Simulation summary

HSE06 on r²SCAN geometries run on low-density a-InGaZnO₄ model with ρ = 5.24 g·cm⁻³, Ga atom (bonded to 4 O; 3.35 Å from the defect) at an O vacancy holding two H (charge +2; as one H on metal and a hydroxyl; the missing O was bonded to 2 In and 2 Zn; nearest metals Zn at 1.9 Å, Zn at 2.0 Å, In at 2.3 Å, In at 2.7 Å and Ga at 3.5 Å) (remark: such values missed their lab check; a learned potential made the glass) finished: NQCC C_Q for Ga-71 = 12.6 MHz